Simulation summary

GGA-PBEsol gives MgIr2Ge (space group Fm-3m) a softest optical mode frequency at q = 0 (negative if unstable) of 142.0 1/cm.
optB88-vdW gives MoTiBa2O6 (space group #225) (same cell size and shape as Pb2TiMoO6) a density of states within about 0.2 eV of the Fermi energy of 0.338 states/eV per atom.
GGA-PBEsol gives rhombohedral bismuth iron oxide (space group #161) (under biaxial strain of +2.4% in the (0001) plane) (remark: doubtful) a directionally averaged hole effective mass (harmonic mean) of 4.106 m_0.
GGA-PBEsol predicts that ordered ZnSe0.5Te0.5 (space group #156) has a ΔHf of -0.4 eV/atom.